Task: estimate the HSE06 + spin-orbit coupling result for hole carriers in α-PbO2 (Pbcn, #60).
Answer: maximum power factor per unit relaxation time (PF/τ) at 300 K 16 ×10¹⁰ W/(m K² s), maximum power factor per unit relaxation time (PF/τ) at 600 K 37 ×10¹⁰ W/(m K² s) and maximum power factor per unit relaxation time (PF/τ) at 900 K 39 ×10¹⁰ W/(m K² s)

Q: What does HSE06 + spin-orbit coupling give for negative charge carriers (e⁻) in Sn3Bi2Se6 (R-3m, #166)?
A: The peak thermoelectric power factor per relaxation time at 300 K for a thermopower magnitude of 100 μV/K or more is 2.3 ×10¹⁰ W/(m K² s) and the peak thermoelectric power factor per relaxation time at 600 K for a thermopower magnitude of 100 μV/K or more is 4.5 ×10¹⁰ W/(m K² s).

Q: What does HSE06 + spin-orbit coupling give for negative charge carriers (e⁻) in Bi6GeSe10 (R-3m, #166)?
A: The peak thermoelectric power factor per relaxation time at 300 K for a thermopower magnitude of 100 μV/K or more is 1.5 ×10¹⁰ W/(m K² s) and the peak thermoelectric power factor per relaxation time at 600 K for a thermopower magnitude of 100 μV/K or more is 4.3 ×10¹⁰ W/(m K² s).

Task: estimate the HSE06 + spin-orbit coupling result for hole carriers in SnMgBaSb2 (Cmc21, #36).
Answer: maximum power factor per unit relaxation time (PF/τ) at 300 K 0.14 ×10¹⁰ W/(m K² s)

Q: What does r2SCAN + spin-orbit coupling give for hole carriers in Ga2SrO4 (P21/c, #14) (remark: The holes are so heavy that they may hop rather than move in bands, which the calculation assumes)?
A: The maximum power factor per unit relaxation time (PF/τ) at 900 K is 4.8 ×10¹⁰ W/(m K² s).

Task: estimate the r2SCAN + spin-orbit coupling result for hole carriers in TlRb3O3 (P21/c, #14) (remark: The holes are so heavy that they may hop rather than move in bands, which the calculation assumes).
Answer: maximum power factor per unit relaxation time (PF/τ) at 300 K 1.9 ×10¹⁰ W/(m K² s), maximum power factor per unit relaxation time (PF/τ) at 600 K 2.0 ×10¹⁰ W/(m K² s) and maximum power factor per unit relaxation time (PF/τ) at 900 K 2.0 ×10¹⁰ W/(m K² s)

Q: What does HSE06 + spin-orbit coupling give for hole carriers in GaNaH3BP2O10 (C2/c, #15) (remark: The holes are so heavy that they may hop rather than move in bands, which the calculation assumes)?
A: The maximum power factor per unit relaxation time (PF/τ) at 300 K is 10 ×10¹⁰ W/(m K² s), the maximum power factor per unit relaxation time (PF/τ) at 600 K is 13 ×10¹⁰ W/(m K² s) and the maximum power factor per unit relaxation time (PF/τ) at 900 K is 13 ×10¹⁰ W/(m K² s).

Task: estimate the HSE06 + spin-orbit coupling result for hole carriers in beta-HfB2O5.
Answer: maximum power factor per unit relaxation time (PF/τ) at 300 K 15 ×10¹⁰ W/(m K² s), maximum power factor per unit relaxation time (PF/τ) at 600 K 20 ×10¹⁰ W/(m K² s) and maximum power factor per unit relaxation time (PF/τ) at 900 K 20 ×10¹⁰ W/(m K² s)

Task: estimate the HSE06 + spin-orbit coupling result for hole carriers in Lu2SrO4 (Cmcm, #63).
Answer: maximum power factor per unit relaxation time (PF/τ) at 300 K 11 ×10¹⁰ W/(m K² s), maximum power factor per unit relaxation time (PF/τ) at 600 K 24 ×10¹⁰ W/(m K² s) and maximum power factor per unit relaxation time (PF/τ) at 900 K 34 ×10¹⁰ W/(m K² s)

Task: estimate the HSE06 + spin-orbit coupling result for holes in La3YS6 (R-3).
Answer: maximum power factor per unit relaxation time (PF/τ) at 600 K 14 ×10¹⁰ W/(m K² s) and maximum power factor per unit relaxation time (PF/τ) at 900 K 17 ×10¹⁰ W/(m K² s)

Q: What does r2SCAN + spin-orbit coupling give for negative charge carriers (e⁻) in Pb3La5P (P63/mcm, #193) (remark: The undoped crystal's own electrons and holes change the coefficient by 10 μV/K or more up to 10²⁰ per cm³ at 300 K, up to 10²¹ at 600 K and up to 10²¹ at 900 K, and the second set's often at heavier doping and lower temperature too. Those values hang on the gap, and on giving electrons and holes the same relaxation time. r2SCAN can close a real gap)?
A: The maximum power factor per unit relaxation time (PF/τ) at 300 K is 11 ×10¹⁰ W/(m K² s).

Q: What does r2SCAN + spin-orbit coupling give for electrons in Ge3TeSe2 (P21/m) (remark: The undoped crystal's own electrons and holes change the coefficient by 10 μV/K or more up to 10¹⁸ per cm³ at 300 K, up to 10¹⁹ at 600 K and up to 10²⁰ at 900 K, and the second set's often at heavier doping and lower temperature too. Those values hang on the gap, and on giving electrons and holes the same relaxation time. r2SCAN usually makes a gap too narrow. HSE06 gives these bands a gap of 0.42 eV)?
A: The maximum power factor per unit relaxation time (PF/τ) at 300 K is 19 ×10¹⁰ W/(m K² s), the maximum power factor per unit relaxation time (PF/τ) at 600 K is 48 ×10¹⁰ W/(m K² s) and the maximum power factor per unit relaxation time (PF/τ) at 900 K is 74 ×10¹⁰ W/(m K² s).